Calculated properties

We ran r²SCAN with semicore states on an O atom (bonded to 1 In, 1 Ga and 1 Zn at 1.81 to 2.11 Å) in In-Ga-Zn oxide (amorphous, 1:3:6 metal atomic ratio) (pristine, quenched model 6) (remark: such values missed their lab check; a learned potential made the glass) and found that its quadrupole coupling C_Q of ¹⁷O is 4.50 MHz.
We ran ωB97M-V/SMD//B3LYP-D4 with 12 explicit outer waters on the H⁺-coupled one-electron reduction of aqueous [VO2F3]²⁻ to [VOF3(OH)]²⁻ (remark: the method's mean absolute error on like measurements is 0.19 V) and found that its standard reduction potential vs SHE is 1.01 V.
When a Ga atom (neighbours O at 1.86, 1.88 and 1.89 Å; H at 1.56 Å; nearest metal Ga at 3.03 Å; 1.56 Å from the defect) at an O vacancy holding one H (charge -1; as H on metal; the missing O was bonded to 2 Ga and 1 Zn; nearest metals Ga at 1.7 Å, Ga at 2.0 Å, Zn at 2.2 Å, Ga at 3.6 Å and Ga at 3.6 Å) in amorphous Ga-Zn oxide (Ga:Zn = 1:1) is calculated with HSE06 on r²SCAN geometries (remark: such values missed their lab check; a learned potential made the glass; metals trap two of the electrons), the quadrupole coupling C_Q of ⁷¹Ga is -17.0 MHz and the field-gradient asymmetry η is 0.68.
We ran r²SCAN on r²SCAN+rVV10 geometries on a Ti atom (in C8H25N4Ti; bonded to 4 N, and to O of the surface) of reacted Ti(NMe2)4 (turned into C8H25N4Ti (with H from the slab, on O)) on hydroxylated anatase TiO2(001) at a terminal OH coverage of 4.7 nm⁻² (at a coverage of 0.78/nm²) (remark: the real surface's full reconstruction is left out; other products may be lower) and found that its Bader charge of Ti (ground state) is 2.07 e, its Bader charge of Ti (with the core hole, counting its charge) is 1.80 e and its adsorbate's gain of Bader electrons with the core hole (which overstates the charge transfer) is 0.18.